Computed values

[optB88-vdW//rev-vdW-DF2] reaction MoH2Cp2* + O* → MoH2(Cp)* + cyclo[CH(O)CHCHCHCH]* on Mo(110) precovered with 6.8 O per nm², cell cross-section 1.75 nm^2 (remark: the same calculation in rev-vdW-DF2 missed its lab check on clean surfaces' barriers; the saddle has no imaginary mode on a rigid slab; the barrier may be too low, as DFT didn't follow the whole path; DFT didn't follow the whole path): reaction barrier referenced to the separately adsorbed reactants = 1.40 eV
[r²SCAN+rVV10] α-cristobalite SiO2(101) surface with a single-silanol density of 4.9 nm⁻², reaction Hf-O-H* + HfCl4 → Hf-O-HfCl3* + HCl (next cycle's ligand exchange; following O-H* + HfCl4 → O-HfCl3* + HCl and then O-HfCl3* + H2O → O-HfCl2(OH)* + HCl and then O-HfCl2(OH)* + H2O → O-HfCl(OH)2* + HCl and then O-HfCl(OH)2* + H2O → O-Hf(OH)3* + HCl; the grafted Hf is bonded to one O and one OH of the surface), periodic surface cell, 1.63 nm²: zero-point energy correction to the activation energy from the adsorbed state = -0.12 eV, ZPE correction to the apparent activation barrier, measured from the separated reactants = -0.09 eV, ΔZPE_ads before reaction = 0.04 eV, ΔE_ZPE of the overall reaction, from separated reactants to separated products = -0.11 eV
[HSE06 on r²SCAN geometries] low-density non-crystalline InGaZnO4 (mass density 5.24 g/cm³), O atom (bonded to 2 In and 1 Zn; 3.96 Å from the defect) at an O vacancy (charge 0; the missing O was bonded to 3 In and 1 Zn; nearest metals In at 1.5 Å, In at 2.0 Å, Zn at 2.8 Å, In at 2.8 Å and In at 3.3 Å) (remark: such values missed their lab check; a learned potential made the glass): ¹⁷O NMR quadrupolar coupling parameter C_Q = -4.31 MHz
[r²SCAN+rVV10] CH2 adsorbate on a hydroxylated α-Al2O3(0001) surface with a bridging OH coverage of 15.3 per nm², coverage 0.73 per nm², reacted: CH3 (with H from the surface, on O) (remark: not checked against measurements; other products may be lower): E_ads for reactive adsorption from the gas phase (negative if exothermic) = -3.82 eV
[ωB97M-V//ωB97X-D3(BJ)] the gas-phase dissociation CrI2 → CrI + I (remark: not checked against measurements): ΔE_diss(0 K) = 2.33 eV
[ωB97M-V/C-PCM//B3LYP-D4] NH3-aided aqueous reaction of water with the SiO2 model cluster SiF3-OSi(OH)3 that breaks the Si–O bond, plus 3 explicit H2O, etchant conc. 1 M, proceeding associatively on a path other than the lowest found (remark: this method missed its lab check): largest free energy barrier at 25 °C measured from the reactants or any preceding minimum = 73.2 kJ/mol
[scalar-relativistic CCSD(T)] free pair of neutral helium and nitrogen atoms, pair energy minus the sum of the isolated-atom energies, lowest state found (remark: not checked against measurements): interaction energy at a separation of 1.2 Å = 3.802 eV, interaction energy at a separation of 1.3 Å = 3.442 eV, interaction energy at a separation of 1.4 Å = 2.448 eV, interaction energy at a separation of 1.5 Å = 1.726 eV, interaction energy at a separation of 1.6 Å = 1.207 eV, interaction energy at a separation of 1.8 Å = 0.577 eV
[rev-vdW-DF2 on r²SCAN+rVV10 geometries] single Na atom on unsupported 1H-phase MoSe2 monolayer with one Mo atom removed (remark: not checked against measurements; leaving the opening costs more): permeation barrier across the sheet, referenced to the landing site = 0.94 eV, permeation barrier across the sheet, referenced to the lowest-energy site = 0.99 eV
[scalar-relativistic r²SCAN] an isolated pair of neutral W and Ir atoms, lowest electronic state found, relative to the separate atoms (remark: not checked against measurements; lacks spin-orbit coupling, which matters here): interaction energy at a separation of 1.8 Å = -1.598 eV, interaction energy at a separation of 2 Å = -4.345 eV
[rev-vdW-DF2//r²SCAN+rVV10] fluorinated (-111)-oriented slab of monoclinic HfO2 with 18.3 × 10¹⁴ fluorine atoms per cm², reaction Hf(CH3CN)* + CH3CN(g) → Hf(CH3CN)2* at a top Hf atom (originally bonded to already come out onto the surface, 6.3 Å from its site, and has 6 F), with surface reconstruction, 1.31 nm² surface cell (remark: not checked against measurements; the surface has many rebuilt forms, and lower ones may exist; the surface is metastable, as it has a lower form): energy change on ligand uptake = -1.53 eV
[HSE] near-interface interstitial H atom in the Al2O3-on-GaN(0001) stack, depth 2.5 Å in GaN from interface 1 between Ga-face (0001) GaN and Al2O3, coordinated by 1 N at q = +1, by 2 Ga at q = -1 (remark: one site in one model; shallow levels aren't counted; its depth differs with its charge): most stable defect charge state with the Fermi energy at the valence-band maximum of GaN = 1 e, equilibrium charge state with EF at the conduction band edge of GaN = -1 e
[r²SCAN] amorphous GaZnO_x (Ga/Zn = 2/1), O atom (neighbours Ga at 1.91 Å (which has 3 O), Ga at 1.92 Å (4 O), Ga at 1.92 Å (4 O), Zn at 2.36 Å (4 O); 3.17 Å from the defect) at an O vacancy (charge +1; the missing O was bonded to 2 Ga and 1 Zn; nearest metals Zn at 1.6 Å, Ga at 1.7 Å, Ga at 2.7 Å, Ga at 3.2 Å and Ga at 3.5 Å) (remark: a learned potential made the glass; this form is never the stable one in HSE06): s-projected atomic spin population (PAW sphere) = 0.004 electrons, p-projected spin density integrated over the atomic PAW sphere = 0.058 electrons
[LAK on r²SCAN geometries] a-InGaZnO (In:Ga:Zn = 4:1:1), In atom (bonded to 5 O at 2.06 to 2.27 Å), melt-quench model no. 1, without defects (remark: such values missed their lab check, which had only other elements; a learned potential made the glass; the sign means little, as η is near 1): ¹¹⁵In quadrupole coupling C_Q (eQV_zz/h) = 135 MHz
[RPBE] WSi2 [I4/mmm], C11b structure, in shear on (010) along [100], other stresses relaxed: true shear stress at a shear strain of 1.4% = 2.74 GPa, true shear stress at a shear strain of 3.5% = 6.79 GPa, true shear stress at a shear strain of 7% = 13.2 GPa, true shear stress at a shear strain of 10.5% = 19.1 GPa, true shear stress at a shear strain of 14% = 24.2 GPa
[HSE] Y-Ni-Bi compound Y5Ni2Bi [I4/mcm], at the r2SCAN equilibrium geometry: ⟨vF⟩ = 2.54 ×10⁵ m/s
[HSE] F_O in amorphous In-Ga oxide (In:Ga = 2:1), O site with Ga–O = 1.81 Å and In–O = 2.14, 2.28 Å before defect formation (remark: a learned potential made the glass; not checked against measurements; one site in one model): (1+/1-) defect level below the bottom of the conduction band = -1.57 eV
[DD-PBE0 on HSE06 geometries] 4H-SiC [P6_3mc], carbon divacancy, 4H polytype, charge -1, spin 1/2, on the quasi-cubic site of C and the quasi-cubic site of C, about C1 symmetry, nucleus: Si with 4 C at 1.88 to 1.89 Å, 3.05 Å from the atom with the most spin: atomic spin population (Voronoi partitioning) = 0.018 electrons
[ωB97M-V//ωB97X-D3(BJ)] loss of Br⁻ from gaseous NbBr⁻ leaving a neutral Nb atom (remark: not checked against measurements; a ground state's spin is unsure): ΔE of dissociation at 0 K = 1.72 eV
[ωB97M-V//ωB97X-D3(BJ)] gaseous Mg(OH)(OiPr), name: hydroxo(isopropoxo)magnesium: O 2p character of the orbital vacated on vertical ionization = 68 %, H 1s character of the orbital vacated on vertical ionization = 15 %, C 2p character of the orbital vacated on vertical ionization = 13 %, r_rms (ionized orbital, vertical ionization) = 1.4 Å
[LAK ΔSCF on r²SCAN geometries] amorphous ZrO2 sandwiched between TiN(001) electrodes, mean line of the regular N atoms inside the electrode in a stack (remark: one small model of the interface; the stack has a lower, rebuilt form): N 1s binding energy relative to the Fermi level, calibrated to one measured line = 397.09 eV
[r²SCAN] quartz-type GeO2, Mg-on-Ge substitution (remark: this charge state isn't settled): shortest Mg–O separation, defect charge +4 = 2.05 Å, magnesium displacement from the lattice site in the +4 charge state = 2.46 Å, shortest Mg–O separation, defect charge +3 = 1.88 Å, magnesium displacement from the lattice site in the +3 charge state = 2.17 Å, shortest Mg–O separation, defect charge -1 = 1.88 Å, magnesium displacement from the lattice site in the -1 charge state = 0.37 Å
[HSE] Cl occupying the oxygen site in amorphous 1:3:6 In-Ga-Zn oxide, mean over sites, EF = Ec, versus ½Cl2 and ½O2 (remark: a learned potential made the glass; not checked against measurements): formation energy in charge state +1 = 1.86 eV
[scalar-relativistic r²SCAN] free pair of neutral tantalum and iridium atoms, most stable electronic state found: excitation energy from the lowest to the next electron configuration found at 0.45 Å = 0.37 eV, excitation energy from the lowest to the next electron configuration found at 0.5 Å = 0.71 eV, excitation energy from the lowest to the next electron configuration found at 0.6 Å = 0.11 eV, excitation energy from the lowest to the next electron configuration found at 0.7 Å = 0.36 eV, excitation energy from the lowest to the next electron configuration found at 0.8 Å = 0.07 eV, excitation energy from the lowest to the next electron configuration found at 0.9 Å = 0.40 eV
[ωB97M-V/SMD//B3LYP-D4] HF2⁻ attack on a SiF3-OSi(OH)3 cluster representing SiO2 with Si–O bond rupture in aqueous medium, 3 added explicit waters, c(etchant) = 1 mol/L, along the associative path (remark: this method missed its lab check): gas-phase electronic energy term in the Gibbs free energy barrier ΔG‡ at 25 °C = 59.2 kJ/mol, continuum solvation component of the Gibbs free energy barrier at 25 °C = -41.5 kJ/mol, zero-point energy contribution to the Gibbs free energy of activation at 25 °C = 1.3 kJ/mol, thermal enthalpy correction to ΔG‡ (excluding ZPE) at 25 °C = -1.8 kJ/mol, entropic contribution (−TΔS‡) to the Gibbs free energy of activation at 25 °C = 6.5 kJ/mol
[r²SCAN+rVV10] silicon-rich hydrogenated amorphous silicon nitride (SiN:H) with 13% H (modelled as Si52N56H16), reaction Si-N + NH3 → Si-NH2 + H-N of one molecule with one Si-N bond, at one 1.71 Å bond picked as typical, with the attacked Si bonded to 1 H and 3 N, and the leaving N to 3 Si at angles of 115° and 118° to the bond, in the product (remark: the glass is a bond-switching model; other bonds change too; the attacked bond doesn't fully break): Bader effective charge of the Si being attacked = 3.02 e, Bader effective charge of the departing N atom = -1.99 e, Bader charge q of the N from the incoming molecule = -1.69 e, QTAIM charge of the transferred H atom = 0.42 e
[r²SCAN+rVV10] polar orthorhombic ZrO2 (space group Pca2_1) with 6.25% of the cations replaced by Sc and 6.25% by Ta, unstressed, disorder represented by a single Zr28Sc2Ta2O64 quasirandom cell (remark: not checked against measurements): VRH bulk modulus = 208 GPa, shear modulus G (VRH) = 109 GPa
[binary-encounter-Bethe (BEB) theory on Hartree-Fock orbitals with an ωB97M-V threshold] gaseous InMe(hfac), name: (hexafluoroacetylacetonato)(methyl)indium (remark: not checked against measurements): electron-impact ionization rate constant (Maxwellian EEDF, Te = 2 eV) = 4.3e-16 m³/s, electron-impact ionization rate constant (Maxwellian EEDF, Te = 3 eV) = 2.9e-15 m³/s, electron-impact ionization rate constant (Maxwellian EEDF, Te = 5 eV) = 1.8e-14 m³/s, electron-impact ionization rate constant (Maxwellian EEDF, Te = 10 eV) = 1.1e-13 m³/s
[r²SCAN] amorphous InGaO_x (In/Ga = 1/2), O atom (bonded to 2 In and 1 Ga; 3.09 Å from the defect) at an O vacancy (charge 0; the missing O was bonded to 1 In and 2 Ga; nearest metals Ga at 1.6 Å, Ga at 1.8 Å, In at 2.2 Å, Ga at 3.2 Å and Ga at 3.5 Å) (remark: such values missed their lab check; a learned potential made the glass): ¹⁷O NMR quadrupolar coupling parameter C_Q = 5.33 MHz, quadrupole asymmetry parameter η = 0.55
[a mean-field microkinetic model on optB88-vdW//rev-vdW-DF2 (worse than guessing on published processes)] IrSi thermal ALD (substrate: Si-terminated IrSi(011), axes: b < a < c, first pulse: Ir(Me-amd)(CO)2, second pulse: SiH2Cl2), doses: 10 Pa for 2 s then 100 Pa for 10 s, with 5 s purges, Me-amd: N,N'-dimethylacetamidinate (remark: this model missed its lab check; growth from the precursor alone may be false; the precursor already loosens a ligand as it lands; the model has no sink for the precursor's carbon, so any that stays limits growth; unlimited, CVD-like growth from an endless supply of gas, off the film's composition, with solid C favoured; not yet steady; may be a numerical spike): net areal density of Ir atoms added per cycle at 200 °C = 0.54 atoms/nm², net areal density of Si atoms added per cycle at 200 °C = 0.14 atoms/nm²
[PBEsol + Boltzmann transport with a constant mean free path] In [I4/mmm], r2SCAN structure (remark: not checked against measurements): transverse ordinary magnetoresistance Δρ/ρ0 (three-axis mean, B × mean free path = 100 T·nm) = 0.84 %, transverse ordinary magnetoresistance Δρ/ρ0 (three-axis mean, B × mean free path = 1000 T·nm) = 18 %, longitudinal orbital magnetoresistance Δρ/ρ at Bℓ = 100 T nm, averaged over three axes = 0.37 %, longitudinal orbital magnetoresistance Δρ/ρ at Bℓ = 1000 T nm, averaged over three axes = 7.2 %
[ωB97M-V//PBE0-D3(BJ)] the gas-phase reaction Ag(NEtMe) → Ag(NHMe) + C2H4 (remark: not checked against measurements): ΔH(298 K) of reaction = 83.0 kJ/mol, reaction Gibbs free energy at 298 K and 1 bar = 35 kJ/mol, reaction Gibbs free energy at 500 K and 1 bar = 1 kJ/mol, reaction Gibbs free energy at 700 K and 1 bar = -31 kJ/mol
[rev-vdW-DF2//r²SCAN+rVV10] clean Ru(10-10) surface after uptake of 6.5 O atoms/nm², removal of one surface atom as RuO4(g), 0.92 nm^2 surface supercell (remark: not checked against measurements; an upper bound; r2SCAN+rVV10's magnetism here may be an artefact): lowest-energy removal cost among the sites examined, any ligands taken off the surface = 8.81 eV